First-principles data

Q: What does DFT (r2SCAN) give for La8RhGa2 (C2/m)?
A: The perceptual lightness L* is 83, the CIELAB red-green coordinate a* is 0.00, the CIELAB yellow-blue coordinate b* is 2 and the C* value in CIELAB color space is 2.

Task: estimate the DFT (r2SCAN) result for Cu2HgCl4 (P-42m).
Answer: nearest-neighbour Cu–Cl distance 2.31 Å and nearest-neighbour Hg–Cl distance 2.56 Å